First-principles data

According to rev-vdW-DF2, Cu single atom + V_S(top) in free-standing 1H-NbS2 monolayer (as adsorbed, bottom-side approach) has a Bader charge of Cu of 0.43 e, a Hirshfeld moment of Cu of 0.00 μB, a net spin moment of 0 μB, a shortest Cu-S distance of 2.20 Å and a shortest Cu-Nb distance of 2.82 Å.
At the r²SCAN level, an excess Cu atom in non-crystalline Ta2O5 (total cell charge +2, mean over cells of the lowest-energy site) (remark: a learned potential made the glass) shows a Bader charge of Cu of 1.23 e and a net spin moment of 1 μB.